| formula | system | theory | remark | result |
|---|---|---|---|---|
| amorphous InGaZnO4 with a low mass density of 4.75 g cm⁻³ | O atom (bonded to 2 In and 1 Zn; 3.70 Å from the defect) at interstitial H (charge -1; as a hydroxyl; nearest metals Ga at 2.4 Å, Zn at 2.6 Å, In at 2.8 Å, Zn at 3.3 Å and Zn at 3.4 Å) | LAK on r2SCAN geometries | such values missed their lab check; a learned potential made the glass; metals trap two of the electrons, and in HSE06 such forms are almost never as stable as charge +1; includes a lasting rearrangement of the glass | ¹⁷O quadrupolar coupling constant C_Q 2.46 MHz |
| amorphous Ga-Zn oxide (Ga:Zn = 1:1) | O atom (bonded to 2 Ga and 1 Zn; to 2 Ga without the defect; 2.29 Å from the defect) at an O vacancy holding one H (charge +1; as H on metal; the missing O was bonded to 1 Ga and 3 Zn; nearest metals Zn at 1.7 Å, Zn at 1.8 Å, Zn at 2.6 Å, Ga at 3.2 Å and Ga at 3.2 Å) | LAK on r2SCAN geometries | such values missed their lab check; a learned potential made the glass; includes a lasting rearrangement of the glass | ¹⁷O quadrupolar coupling constant C_Q 5.24 MHz |
| non-crystalline In–Ga–Zn oxide with [In]:[Ga]:[Zn] = 4:2:3 | O atom (bonded to 2 In, 1 Ga and 1 Zn; 2.26 Å from the defect) at an O vacancy holding one H (charge +1; as H on metal; the missing O was bonded to 2 In and 2 Ga; nearest metals Ga at 1.8 Å, Ga at 2.1 Å, In at 2.5 Å, In at 2.5 Å and Zn at 3.2 Å) | HSE06 on r2SCAN geometries | such values missed their lab check; a learned potential made the glass | ¹⁷O quadrupolar coupling constant C_Q 2.86 MHz |
| amorphous In-Ga-Zn oxide (In:Ga:Zn = 1:3:2) | O atom (bonded to 2 Ga and 1 Zn at 1.86 to 1.98 Å), defect-free, quenched sample 5 | DFT (r2SCAN) | such values missed their lab check; a learned potential made the glass | ¹⁷O quadrupolar coupling constant C_Q 5.29 MHz; quadrupolar asymmetry 0.57 |
| non-crystalline In–Ga–Zn oxide with [In]:[Ga]:[Zn] = 1:1:2 | O atom (bonded to 2 Ga and 1 Zn; 2.63 Å from the defect) at interstitial H (charge +1; as a hydroxyl; nearest metals Zn at 2.3 Å, In at 2.6 Å, In at 2.8 Å, Ga at 2.8 Å and Zn at 3.3 Å) | LAK on r2SCAN geometries | such values missed their lab check; a learned potential made the glass | ¹⁷O quadrupolar coupling constant C_Q 4.45 MHz |
| amorphous In-Ga oxide (In:Ga = 3:1) | O atom (bonded to 3 In; 3.16 Å from the defect) at an O vacancy (charge +2; the missing O was bonded to 4 In; nearest metals In at 2.3 Å, In at 2.3 Å, In at 2.5 Å, In at 3.0 Å and In at 3.2 Å) | HSE06 on r2SCAN geometries | such values missed their lab check; a learned potential made the glass; includes a lasting rearrangement of the glass | ¹⁷O quadrupolar coupling constant C_Q 5.92 MHz |
| non-crystalline In–Ga–Zn oxide with [In]:[Ga]:[Zn] = 2:1:1 | O atom (bonded to 2 In, 1 Ga and 1 Zn; 3.42 Å from the defect) at an O vacancy holding one H (charge -1; as H on metal; the missing O was bonded to 2 In and 2 Zn; nearest metals Zn at 1.5 Å, In at 2.1 Å, In at 2.2 Å, Zn at 2.4 Å and In at 3.4 Å) | LAK on r2SCAN geometries | such values missed their lab check; a learned potential made the glass; it may ionize in a larger cell; metals trap two of the electrons, and in HSE06 such forms are almost never as stable as charge +1 | ¹⁷O quadrupolar coupling constant C_Q -3.64 MHz |
| non-crystalline In–Ga–Zn oxide with [In]:[Ga]:[Zn] = 3:1:2 | O atom (bonded to 4 In at 2.14 to 2.31 Å), quenched sample no. 1, free of defects | DFT (r2SCAN) | such values missed their lab check; a learned potential made the glass; the sign means little, as η is near 1 | ¹⁷O quadrupolar coupling constant C_Q 2.37 MHz; quadrupolar asymmetry 0.98 |
| In-Zn-O in the amorphous phase (In:Zn at. ratio 1:5) | O atom (bonded to 4 Zn; 3.64 Å from the defect) at interstitial H (charge -1; as a hydroxyl; nearest metals Zn at 2.4 Å, Zn at 2.5 Å, Zn at 2.5 Å, Zn at 2.5 Å and Zn at 2.6 Å) | HSE06 on r2SCAN geometries | such values missed their lab check; a learned potential made the glass; it may ionize in a larger cell; metals trap two of the electrons, and in HSE06 such forms are almost never as stable as charge +1 | ¹⁷O quadrupolar coupling constant C_Q 1.60 MHz |
| non-crystalline In–Ga–Zn oxide with [In]:[Ga]:[Zn] = 4:1:1 | O atom (bonded to 3 In; to 3 In and 1 Zn without the defect; 2.79 Å from the defect) at interstitial H (charge -1; as H on metal; nearest metals Zn at 1.6 Å, In at 1.8 Å, In at 3.0 Å, Ga at 3.2 Å and In at 3.2 Å) | DFT (r2SCAN) | such values missed their lab check; a learned potential made the glass; usually not the lowest form at this charge | ¹⁷O quadrupolar coupling constant C_Q 4.57 MHz; quadrupolar asymmetry 0.41 |
| non-crystalline In–Ga–Zn oxide with [In]:[Ga]:[Zn] = 2:3:1 | O atom (bonded to 2 Ga and 1 Zn; 3.98 Å from the defect) at interstitial H (charge +1; as a hydroxyl; nearest metals Ga at 2.6 Å, Zn at 2.6 Å, Ga at 2.6 Å, Ga at 2.9 Å and Ga at 3.3 Å) | DFT (r2SCAN) | such values missed their lab check; a learned potential made the glass | ¹⁷O quadrupolar coupling constant C_Q -4.32 MHz; quadrupolar asymmetry 0.89 |
| amorphous In2O3 | O atom (bonded to 4 In; 3.57 Å from the defect) at interstitial H (charge -1; as a hydroxyl; nearest metals In at 2.6 Å, In at 2.7 Å, In at 2.8 Å, In at 2.9 Å and In at 3.0 Å) | LAK on r2SCAN geometries | such values missed their lab check; a learned potential made the glass; metals trap two of the electrons, and in HSE06 such forms are almost never as stable as charge +1; includes a lasting rearrangement of the glass | ¹⁷O quadrupolar coupling constant C_Q 3.98 MHz |
| non-crystalline In–Ga–Zn oxide with [In]:[Ga]:[Zn] = 3:1:1 | O atom (bonded to 2 In, 1 Ga and 1 Zn at 1.89 to 2.29 Å), quenched sample no. 4, free of defects | DFT (r2SCAN) | such values missed their lab check; a learned potential made the glass | ¹⁷O quadrupolar coupling constant C_Q 2.44 MHz; quadrupolar asymmetry 0.56 |
| amorphous In-Ga oxide (In:Ga = 1:1) | O atom (bonded to 1 In and 3 Ga; 2.70 Å from the defect) at an O vacancy holding one H (charge +1; as H on metal; the missing O was bonded to 3 In and 1 Ga; nearest metals Ga at 1.9 Å, In at 2.2 Å, In at 2.5 Å, In at 2.8 Å and In at 3.2 Å) | DFT (r2SCAN) | such values missed their lab check; a learned potential made the glass | ¹⁷O quadrupolar coupling constant C_Q 2.30 MHz; quadrupolar asymmetry 0.78 |
| amorphous In-Ga-Zn oxide (In:Ga:Zn = 5:1:6) | O atom (bonded to 1 In and 3 Zn; 2.82 Å from the defect) at interstitial H (charge -1; as a hydroxyl; nearest metals Zn at 2.1 Å, In at 2.4 Å, Zn at 2.5 Å, Zn at 2.6 Å and Zn at 2.9 Å) | LAK on r2SCAN geometries | such values missed their lab check; a learned potential made the glass; the structure isn't a minimum in HSE06; it may ionize in a larger cell; metals trap two of the electrons, and in HSE06 such forms are almost never as stable as charge +1; includes a lasting rearrangement of the glass | ¹⁷O quadrupolar coupling constant C_Q 2.61 MHz |
| amorphous Ga-Zn oxide (Ga:Zn = 5:1) | O atom (bonded to 3 Ga; 3.70 Å from the defect) at an O vacancy holding two H (charge 0; as two H on metals; the missing O was bonded to 2 Ga and 2 Zn; nearest metals Zn at 1.8 Å, Ga at 2.0 Å, Ga at 2.1 Å, Zn at 2.3 Å and Ga at 3.3 Å) | HSE06 on r2SCAN geometries | such values missed their lab check; a learned potential made the glass; the sign means little, as η is near 1 | ¹⁷O quadrupolar coupling constant C_Q 5.92 MHz |